[MACE-MPA-0 (machine-learned potential)] intermetallic TiMoRh3Co3 (P-4m2): formation energy = -0.26 eV per atom
[PBE] BaSrTi2O6 (Fm-3m) (remark: doubtful: it includes the strain energy of another functional's geometry): formation energy = -3.08 eV per atom
[PBE] zirconium tin sulfide ZrSnS4, 2D sheet: formation energy = -0.92 eV per atom
[PBEsol] AlGaP2Se8 (C2): formation energy = -0.26 eV per atom
[LDA] TiNbI8 (C2) (remark: doubtful: it includes the strain energy of another functional's geometry): formation energy = -0.99 eV per atom
[MACE-MPA-0 (machine-learned potential)] Au2H2PCl (Pm) (remark: doubtful: it includes the strain energy of another functional's geometry): formation energy = -0.01 eV per atom
[PBE+U] CaTa2V2O11 (R-3m): formation energy = -2.99 eV per atom
[PBEsol] MnFe2Co (Immm): formation energy = 0.05 eV per atom
[PET-MAD-S 1.6 (machine-learned potential)] In3As2Sb (I-4m2): formation energy = -0.31 eV per atom
[LDA] intermetallic SrHfMn2Ga10 (Pmmm): formation energy = -0.24 eV per atom
[r2SCAN] SnSi2 (P6/mmm): formation energy = 0.59 eV per atom
[rev-vdW-DF2] GeBiSbTe4 (R3m): formation energy = -0.14 eV per atom
[PBE] ruthenium cobalt silicide RuCoSi4 (P4/mmm): formation energy = -0.35 eV per atom
[PBE] potassium lithium osmium oxide K2LiOs2O6 (R-3): formation energy = -1.25 eV per atom
[PET-OMAD-S (machine-learned potential)] Hf2CSi (Pmmn): formation energy = -0.71 eV per atom
[PBE] hafnium zirconium nitride HfZrN2 (R3m) (remark: doubtful: it includes the strain energy of another functional's geometry): formation energy = -1.40 eV per atom
[BLYP] TaNbBi2 (Imm2) (remark: doubtful: it includes the strain energy of another functional's geometry): formation energy = 0.61 eV per atom
[MACE-MPA-0+D3(BJ) (machine-learned potential)] WMoS2Se2 (P-6m2): formation energy = -0.78 eV per atom
[PBE] calcium zirconium oxide CaZr4O8 (R-3m) (remark: doubtful: it includes the strain energy of another functional's geometry): formation energy = -3.05 eV per atom
[PET-OMAD-S (machine-learned potential)] HfMoN (I-4m2): formation energy = -0.91 eV per atom
[r2SCAN] Mo2CuCo (P3m1): formation energy = 0.36 eV per atom
[PBEsol] lead zirconium hafnium oxide Pb3Zr2HfO9 (Pm): formation energy = -2.60 eV per atom
[PBE] CdHgSTe (Pmm2): formation energy = -0.31 eV per atom
[PBE] palladium nickel copper carbide Pd5Ni3Cu2C2 (F-43m): formation energy = 0.28 eV per atom